Calculations on the reaction SiH2I2 → SiH2I* + I* at a full inhibitor layer of aniline (bound by aniline → C6H6N* + ½ H2; 5.4 per nm²), less one molecule per cell, on bare Cu(111) slab (1.48 nm² surface unit cell, gas-phase pressure of 10 Pa) with transition-state theory on optB88-vdW//r2SCAN+rVV10 (remark: not checked against measurements; from a constrained structure, not a true saddle; the top may be a constrained point on the way into the layer; with estimated vibrations) yield a lg(k/s⁻¹) for the reaction starting from the adsorbed state, 400 °C of 7.7.
With transition-state theory on ωB97M-V//r2SCAN+rVV10, we obtain for the reaction O-H* + Hf(NMe2)4 → O-Hf(NMe2)3* + HNMe2 (Hf(NMe2)4 = tetrakis(dimethylamido)hafnium) at a full inhibitor layer of hexanethiol (bound by HexSH + OH* → C6H13S* + H2O; 4.2 per nm²), less one molecule per cell, on amorphous HfO2 with 6.7 OH per nm² (1.19 nm² cell, gas at 10 Pa) (remark: not checked against measurements; from a constrained structure, not a true saddle; one patch of a glass that a learned potential made; the top may be a constrained point on the way into the layer; with estimated vibrations) a lg(k/s⁻¹) for the reaction starting from the adsorbed state, 250 °C of -5.1.
With transition-state theory on optB88-vdW//r2SCAN+rVV10, we obtain for the reaction [C8H17S]* + Ru(EtCp)2 → EtCp* + [C8H17S]Ru(EtCp) (Ru(EtCp)2 = bis(ethylcyclopentadienyl)ruthenium) at a full inhibitor layer of 1-octanethiol (bound by OctSH → C8H17S* + ½ H2; 5.6 per nm²) on bare TiN(100) (1.78 nm² cell, gas at 10 Pa) (remark: not checked against measurements; from a constrained structure, not a true saddle; its electronic state is in doubt; with estimated vibrations) a lg(k/s⁻¹) for the reaction starting from the adsorbed state, 250 °C of -114.5.
Calculations on the reaction C6H15Si* + H2 → C6H16Si + H* at a full inhibitor layer of butyl(dimethylamino)dimethylsilane (bound by SiMe2(nBu)(NMe2) + H* → SiC6H15* + C2H7N; 2.7 per nm²) on amorphous Al<sub>2</sub>O<sub>3</sub> with 7.2 OH/nm² (1.11 nm² surface unit cell, gas-phase pressure of 10 Pa) with transition-state theory on rev-vdW-DF2//r2SCAN+rVV10 (remark: r2SCAN+rVV10 missed its lab check on layers' densities and losses; one patch of a glass that a learned potential made; the slab has a lower form; with estimated vibrations) yield a lg(k/s⁻¹) for the reaction starting from the adsorbed state, 250 °C of -9.9.
Calculations on the reaction MoO2Cl2 → MoO2Cl* + Cl* at a full inhibitor layer of aniline (bound by aniline → C6H6N* + ½ H2; 3.0 per nm²) on bare Rh(111) slab (0.99 nm² surface unit cell, gas-phase pressure of 10 Pa) with transition-state theory on optB88-vdW//r2SCAN+rVV10 (remark: not checked against measurements; its electronic state is in doubt; r2SCAN+rVV10's magnetism here may be an artefact; with estimated vibrations) yield a lg(k/s⁻¹) for the reaction starting from the adsorbed state, 400 °C of 6.9.
Calculations on the reaction Hf(NMe2)4 → Hf(NMe2)3* + NMe2* (Hf(NMe2)4 = tetrakis(dimethylamido)hafnium) at a full inhibitor layer of pyridine (bound by pyridine → C5H4N* + ½ H2; 4.2 per nm²) on bare Pt(111) slab (1.67 nm² surface unit cell, gas-phase pressure of 10 Pa) with transition-state theory on optB88-vdW//r2SCAN+rVV10 (remark: not checked against measurements; from a constrained structure, not a true saddle; with estimated vibrations) yield a lg(k/s⁻¹) for the reaction starting from the adsorbed state, 250 °C of -25.3.
Calculations on the reaction Hf(NMe2)4 → Hf(NMe2)3* + NMe2* (Hf(NMe2)4 = tetrakis(dimethylamido)hafnium) at a full inhibitor layer of aniline (bound by aniline → C6H6N* + ½ H2; 3.5 per nm²), less one molecule per cell, on W(110), with half a layer of O in threefold hollows (2×1) (1.70 nm² cell, gas at 10 Pa) with transition-state theory on optB88-vdW//r2SCAN+rVV10 (remark: not checked against measurements; from a constrained structure, not a true saddle; with estimated vibrations) yield a lg(k/s⁻¹) for the reaction starting from the adsorbed state, 250 °C of -5.1.
With transition-state theory on optB88-vdW//r2SCAN+rVV10, we obtain for the reaction O-H* + RuCp2 → O-Ru(C5H5)* + CpH (RuCp2 = bis(cyclopentadienyl)ruthenium) on a-MoO<sub>3</sub> surface (4.1 OH nm⁻²) representing the native oxide of molybdenum (1.46 nm² surface unit cell, gas-phase pressure of 10 Pa) (remark: r2SCAN+rVV10 missed its lab check on sticking probabilities; a structure isn't fully relaxed; an electron probably moves on adsorption; an upper limit; from a constrained structure, not a true saddle; its electronic state is in doubt; one patch of a glass that a learned potential made; the adsorbed molecule is an ion; with estimated vibrations) a lg(k/s⁻¹) for the reaction starting from the adsorbed state, 250 °C of -6.9.